Simulation summary

We ran r2SCAN on orthorhombic Ge (Pbcm, No. 57) and found that its hole mass (along c) is 0.12 m_e, its hole mass (along b) is 0.67 m_e and its hole mass (along a) is 6.3 m_e. Experiment gives Ge (Fd-3m) a hole mass of 0.28 m_e (298 K) and a hole mass of 0.35 m_e (300 K, density-of-states).
When C15H10BrClO2S (P-1) is calculated with r2SCAN+rVV10, the energy above hull is 270 meV/atom, the cohesive energy is 5.09 eV/atom and the density is 1.80 g/cm³.
When rhombohedral Y2GeSe (R-3m, No. 166) is calculated with r2SCAN+rVV10, the unscreened plasma energy of free electrons is 2.11 eV, the least unscreened plasma energy over polarisations is 1.91 eV, the lowest plasmon is 15.71 eV, the sunlight absorbed by an opaque piece is 61 %, the daylight through a 10 nm film is 43 % and the width of hyperbolic range is 0.00 eV.
When rhombohedral InBiNa2I6 (R3, No. 146) is calculated with r2SCAN+rVV10, the formation energy is -0.86 eV per atom.
When tetragonal Ni2Mg4La (P4_2/mnm, No. 136) is calculated with r2SCAN, the shear modulus is 22.3 GPa, the Young's modulus is 59.1 GPa, the Poisson ratio is 0.32, the density is 4.19 g/cm³, the hydrostatic bulk modulus is 55.4 GPa and the universal anisotropy index is 2.4.
When La2O2(CO3) (C2/c) is calculated with r2SCAN, the mean Bader basin volume (La) is 18.6 Å³, the mean Bader basin volume (C) is 3.0 Å³ and the mean Bader basin volume (O) is 14.9 Å³.
We ran r2SCAN on ZrPd7Ge2 (I4/mmm) and found that its unscreened plasma energy of free electrons is 4.06 eV, its least unscreened plasma energy over polarisations is 3.29 eV, its sunlight absorbed by an opaque piece is 44 %, its daylight through a 10 nm film is 13 %, its width of hyperbolic range is 0.00 eV and its mean interband ε2 from 800 to 2500 nm is 20.
We ran r2SCAN on AgZnSb (Aem2) and found that its volume is 23.2 Å³ per atom.
When Ti6Ru5Rh (Immm) is calculated with r2SCAN, the elastic constant (C44) is 91.4 GPa, the elastic constant (C55) is 154 GPa and the elastic constant (C66) is 91.5 GPa.
We ran r2SCAN on orthorhombic AlFeHf (Imma, No. 74) and found that its magnetisation is 0.35 T and its spin polarisation at Fermi level is 11 %.
We ran r2SCAN on Pd5AgAu4 (P4/mmm) and found that its computed band gap is 0.00 eV.
When L12 Pb3Na is calculated with r2SCAN (remark: metallic, and in good metals electrons carry most of the heat), the bulk over shear modulus is 4.29, the longitudinal sound speed is 2.31 km/s, the transverse sound speed is 0.97 km/s, the mean sound speed is 1.10 km/s, the Debye temperature is 106 K and the minimum lattice thermal conductivity is 0.25 W/(m K).